Computed values

We ran r²SCAN+U on the (001) facet of InMoO4 (space group No. 14) (outermost layer O, subsurface O and Mo) and found that its magnetic moment within the atomic spheres of the uppermost Mo atoms is 0.00 μ_B. We ran DFT-r2SCAN on the (010) facet of double perovskite Sr2InIrO6 (outermost layer O, subsurface O and SrO) and found that its magnetic moment within the atomic spheres of the uppermost Ir atoms is 0.70 μ_B. When the (100) surface of Ca2Fe(PO4)2·4H2O (space group P-1) (ending in O over H) is calculated with r²SCAN+U, the magnetic moment within the atomic spheres of the uppermost Fe atoms is 3.42 μ_B. We ran r²SCAN+U on the (111) surface of NiMnIn2O6 (space group P21/c) (ending in 3 O over O) and found that its magnetic moment within the atomic spheres of the uppermost Ni atoms is 1.63 μ_B and its magnetic moment within the atomic spheres of the uppermost Mn atoms is 2.60 μ_B. When the (112) facet of AgPd(SO4)2 (space group No. 12) (outermost layer O, subsurface O) is calculated with DFT-r2SCAN, the magnetic moment within the atomic spheres of the uppermost Pd atoms is 0.54 μ_B. When the (100) facet of YCo2AsN (space group No. 63) (outermost layer YCo2AsN, subsurface YCo2AsN) is calculated with DFT-r2SCAN, the magnetic moment within the atomic spheres of the uppermost Co atoms is 1.37 μ_B. When the (011) facet of Sc3HfCo4 (space group No. 47) (outermost layer half a layer of ScCo, subsurface ScCo and HfCo) is calculated with DFT-r2SCAN, the magnetic moment within the atomic spheres of the uppermost Sc atoms is 0.39 μ_B and the magnetic moment within the atomic spheres of the uppermost Co atoms is 1.22 μ_B. When the (121) surface of MnAu4 (space group I4/m) (ending in MnAu4 over MnAu4) is calculated with DFT-r2SCAN, the magnetic moment within the atomic spheres of the uppermost Mn atoms is 4.40 μ_B. We ran DFT-r2SCAN on the (001) facet of Ag2Cu2TeO6 (space group No. 12) (outermost layer half a layer of Ag, subsurface 2 O) and found that its magnetic moment within the atomic spheres of the uppermost Cu atoms is 0.65 μ_B. When the (110) surface of C3H9F6N3O2V2 (space group P2221) (ending in HF over HF and H2F) is calculated with r²SCAN+U+rVV10, the magnetic moment within the atomic spheres of the uppermost V atoms is 0.72 μ_B. When the (11-20) surface of Ca3NiMnO6 (space group R-3c) (ending in 2 Ca over 2 O) is calculated with r²SCAN+U, the magnetic moment within the atomic spheres of the uppermost Ni atoms is 1.65 μ_B and the magnetic moment within the atomic spheres of the uppermost Mn atoms is 2.56 μ_B. When the (10-10) facet of CeAuGe (space group No. 186) (outermost layer half a layer of Ce, subsurface AuGe) is calculated with DFT-r2SCAN, the magnetic moment within the atomic spheres of the uppermost Ce atoms is 1.04 μ_B. When the (110) surface of Ba2MgReO6 (space group Fm-3m) (ending in 2 O over Ba2MgReO2) is calculated with DFT-r2SCAN, the magnetic moment within the atomic spheres of the uppermost Re atoms is 0.27 μ_B. We ran DFT-r2SCAN on the (011) surface of CuPO3F (space group P-1) (ending in F over O) and found that its magnetic moment within the atomic spheres of the uppermost Cu atoms is 0.71 μ_B. When the (100) facet of Sr4Ir6O19 (space group No. 197) (outermost layer 2 O, subsurface IrO2) is calculated with DFT-r2SCAN, the magnetic moment within the atomic spheres of the uppermost Ir atoms is 0.22 μ_B. When the (100) facet of Eu2Os3B5 (space group No. 5) (outermost layer Eu, subsurface B) is calculated with DFT-r2SCAN, the magnetic moment within the atomic spheres of the uppermost Eu atoms is 6.72 μ_B.